compound; symmetry; system; method; remark; result
Cd3MnTe4; Pmm2; I substituting for Te (next to 3 Cd and 1 Mn), 1 in 16; DFT (LDA); -; "calculated widest DOS gap near the Fermi level EF 0.686 eV; calculated E_LUMO − E_HOMO 0.000 eV"
HgZn5S4Se2; Cm; -; PET-OMAD-S (machine-learned potential); -; average volume per atom 21.1 Å³ per atom
CeRuPO; P4/nmm; (100) surface, 4.0 Å film; DFT (PBEsol); -; "degree of spin polarisation around EF 32.54 %; highest spin magnetic moment among all atomic sites 0.318 μB"
NiAl3; C2/m; (010) surface, 6.9 Å film; DFT (r2SCAN); doubtful: it includes the strain energy of another functional's geometry; surface energy per unit area 1.29 J/m^2
La1 Na1 O1 Se1; No. 160; neutral vacant Na site (VNa), 28 atoms per supercell, pure elements as reference; DFT (LDA); doubtful: it includes the strain energy of another functional's geometry; formation enthalpy 2.54 eV
Ta3Mo3N4; P4mm; (110) surface, 8.6 Å film; DFT (PBE); -; "avg. NN distance rNN 2.099 angstrom; slab thickness d between the centres of the outermost atoms 6.848 angstrom; minimum distance between any two atoms 2.020 angstrom"
Ge1 O8 Sn1 Zr2; No. 121; -; DFT (PBEsol); -; "direction-averaged hole mass mh (harmonic mean) 2.028 m0; highest Γ-point phonon frequency of the simulation cell 706.6 cm-1"
Bi2 Gd1 La1 Pt2; No. 115; -; hybrid DFT (HSE06); doubtful: it includes the strain energy of another functional's geometry; mixing energy relative to GdPtBi and LaPtBi in the F-43m structure 6.894 meV atom⁻¹
MnZnS2; P4/mmm; -; hybrid DFT (HSE06); -; calculated bandgap energy 0.00 eV
Cu1 Ga1 S1 Se1; No. 9; -; SevenNet-0 (machine-learned potential); -; average volume per atom 20.8 Å³ per atom
H3 Mg3 N1; No. 221; neutral vacant N site (VN), supercell of 56 atoms; DFT (PBEsol); -; "average outward relaxation of the first-neighbor shell around the defect 0.024 angstrom; greatest distance moved by any host atom 0.043 angstrom"
N2 Nb1 Ta1(11-20) surface; No. 187; film thickness 8.9 Å; DFT (PBEsol); -; surface energy per unit area 2.87 J/m^2
O2 Sn1; No. 122; neutral vacant Sn site (VSn), supercell of 24 atoms; DFT (r2SCAN); doubtful; highest spin magnetic moment among all atomic sites 0.868 μB
KNaLa2Sn4O12; Pmm2; -; DFT (PBE); doubtful: the cell and its end members may not have kept one structure; mixing energy relative to KLaSn2O6 and NaLaSn2O6 in the Amm2 structure 0.412 meV atom⁻¹
Cs2Pb2Br3Cl3; Fmmm; -; DFT (PBEsol); -; formation enthalpy -1.48 eV per atom
Cd1 Pb1 S1 Se1(11-20) surface; No. 160; film thickness 6.3 Å; hybrid DFT (HSE06); -; conduction band minimum below the vacuum level 3.44 eV
W2C; P-31m; -; DFT (PBEsol); -; density of states within about 0.4 eV of the Fermi energy 0.574 states/eV per atom
L12 Mg3Sn; -; neutral Sn-on-Mg antisite defect (SnMg), supercell of 32 atoms; DFT (LDA); doubtful; density of states within about 0.4 eV of the Fermi energy 0.402 states/eV per atom
HfSSe; P3m1; sheet, 2 layers; PBE0@PBE; -; conduction band minimum below the vacuum level 4.39 eV
Bi1 Br3; No. 12; Si-on-Bi substitution (SiBi), substitution level 1/8; r²SCAN+D3(BJ); -; "total spin moment per cell 0.999 μB; highest spin magnetic moment among all atomic sites 0.281 μB"
Ge4 Mg1 O12 Zn3; No. 5; -; DFT (PBEsol); -; calculated bandgap energy 2.12 eV
Mo3ReS8; Pmm2; Cr substituting for Mo (site 3 of 3), 1 in 6; MACE-MPA-0 (machine-learned potential); doubtful: it includes the strain energy of another functional's geometry; substitution energy 1.47 eV
wurtzite BeSe; P63mc; (11-20) surface, 7.3 Å film; DFT (LDA); doubtful: it includes the strain energy of another functional's geometry; surface energy per unit area 0.65 J/m^2
2H-WSSe; No. 186; -; DFT (r2SCAN); -; electron effective mass 0.51 m0